With optB88-vdW//rev-vdW-DF2, we obtain for the reaction WCl6(g) + 2 SiCl4(g) + 7 H2(g) → WSi2(s) + 14 HCl(g) (remark: this method missed its lab check, putting depositions too far uphill) a reaction energy (electronic) of 7.27 eV, a reaction free energy ΔG(T = 200 °C, p_i = 1 bar for each gas) of 4.15 eV, a reaction free energy ΔG(T = 300 °C, p_i = 1 bar for each gas) of 3.50 eV and a reaction free energy ΔG(T = 400 °C, p_i = 1 bar for each gas) of 2.86 eV.

Calculations on Si_i in cubic RuSi in #221 (interstitial void site, not a split interstitial, lowest-energy configuration found) with r²SCAN + dilute-defect thermodynamics (remark: not checked against measurements) yield an effective defect formation energy E_f,eff from the local Arrhenius slope of concentration at 300 °C, stoichiometric compound of 6.29 eV, an apparent activation energy of defect formation at 300 °C for a 0.2 at.% Ru excess of 6.73 eV and an apparent activation energy of defect formation at 300 °C for a 0.2 at.% Si excess of 5.84 eV.

Calculations on the aqueous conversion of [Ga(C4H4O4)(H2O)5]⁺ (octahedral, singlet, ligand bound by 1 carboxyl O) to [Ga(C4H5O4)(OH)(H2O)4]⁺ (octahedral, singlet, ligand bound by 1 carboxyl O, protonated at carboxyl O) (balanced by liquid water; ligand, in any protonation state: succinate) with LC-ωPBE-D3(BJ)/SMD//B3LYP-D4 with no outer waters (remark: not checked against measurements) yield a standard-state Gibbs free energy change (25 °C) of -8.7 kJ mol⁻¹.

With r²SCAN+rVV10//rev-vdW-DF2, we obtain for the loss of one H atom from adsorbed Rh(CH2CHCH2)(CO)2 to the Al/Rh-terminated RhAl(110) surface, leaving Rh(CH2CHCH)(CO)2* and H* (remark: this method puts whole depositions too far uphill) a reaction energy at infinite separation of the adsorbed species of 0.05 eV.

Calculations on an O atom (neighbours Ga at 1.79 Å (which has 4 O), Ga at 2.00 Å (5 O), In at 2.13 Å (5 O); 2.48 Å from the defect) at interstitial H (charge -1; as H on metal; nearest metals Ga at 1.8 Å, In at 2.0 Å, Ga at 2.8 Å, Ga at 3.0 Å and Ga at 3.2 Å) in amorphous In-Ga-Zn oxide (In:Ga:Zn = 2:3:1) with HSE06 on r²SCAN geometries (remark: such values missed their lab check; a learned potential made the glass; usually not the lowest form at this charge; the sign means little, as η is near 1) yield an oxygen-17 quadrupolar coupling C_Q of -4.04 MHz and a quadrupolar asymmetry parameter η_Q of 0.99.

With optB88-vdW//rev-vdW-DF2, we obtain for the reaction Ta(CH3)3Cl* → Ta(CH3)2Cl* + CH3* on Al-terminated Al3Ta(110) (remark: the same calculation in rev-vdW-DF2 missed its lab check) an energy barrier for the surface reaction from the adsorbed initial state of 0.57 eV.

Calculations on the elementary step TiCl4* + AlH3* → AlH3Cl* + TiCl3* on the Al-terminated (110) surface of γ-TiAl with rev-vdW-DF2 yield a breaking Ti-Cl bond distance at the TS of 3.15 angstrom, a forming Cl-Al bond distance at the TS of 2.42 angstrom, an absolute value of the transition-state imaginary frequency, frozen slab of 21 cm^-1, a net charge on the adsorbate at the saddle point (Bader partitioning) of -2.68 e and a zero-point energy contribution to the forward activation barrier of 0.02 eV.

Calculations on Mo solute at the Σ9 (221)[1-10] STGB in fcc Cu (occupying Cu lattice sites, 2.61 solutes per nm²) with PBEsol + Landauer transport (remark: the same calculation in r2SCAN missed its lab check on pure metals' clean boundaries; what a magnetic solute adds depends strongly on the functional; the functionals differ on the solute's moment; may not be converged; its magnetic state is unsure) yield a specific resistance for spin-up electrons of 2.01 fΩ m² and a spin-down resistance-area product of 2.01 fΩ m².

With r²SCAN ΔSCF on r²SCAN+rVV10 geometries, we obtain for a surface O atom (bonded to 2 Zr, and to Si of the adsorbate; 0.2 Å above the adsorbate-free surface's top heavy atom) beside reacted Si2Cl6 (split into Cl4Si2 (on O and Zr) and 2 × Cl (on Zr)) on bare, unpassivated (-111) surface of the monoclinic polymorph of ZrO2 (0.75 nm⁻² coverage) (remark: its lab check passed, but had no case like this; other products may be lower) an O 1s binding energy (referenced to the vacuum level of the adsorbate-free surface, calibrated to one measured line) of 536.55 eV, an oxygen 1s core-electron binding energy shift (ΔCEBE) from the same level in the substrate of 1.40 eV, an initial-state term of ΔE_B(O 1s) relative to the substrate line of 0.72 eV and a final-state term of ΔE_B(O 1s) relative to the substrate peak of 0.68 eV.

With HSE06 on r²SCAN geometries, we obtain for an In atom (bonded to 5 O and 1 H; to 5 O without the defect; 2.23 Å from the defect) at interstitial H (charge -1; as H on metal; nearest metals In at 1.8 Å, In at 2.2 Å, In at 2.8 Å, In at 3.4 Å and In at 3.5 Å) in In2O3 (amorphous) (remark: such values missed their lab check, which had only other elements; a learned potential made the glass; usually not the lowest form at this charge; the sign means little, as η is near 1) a ¹¹⁵In NQCC (C_Q) of -173 MHz.

Calculations on a vacuum-separated Hf0.5Zr0.5O2 (001) slab containing 6 cation planes and constructed from the non-centrosymmetric orthorhombic structure (space group Pca2_1) (polar axis c, Hf and Zr in alternate planes, at -3% biaxial strain, bare, faces named by its polarization as cut) with r²SCAN+rVV10 (remark: not checked against measurements) yield an energy of the bulk counterpart under the same strain above the strain-free bulk P21/c phase of 136.7 meV per cation.

Calculations on Ru_Li in ferroelectric LiTaO3 with r²SCAN with HSE06 band edges (remark: less sure for a partly filled d or f shell; the host's gap is unsure) yield a triple donor level (+2/+3) above E_v of 2.59 eV, a triple donor level (+2/+3) below E_c of 2.85 eV, a double donor level (+1/+2) above E_v of 2.99 eV and a double donor level (+1/+2) below E_c of 2.45 eV.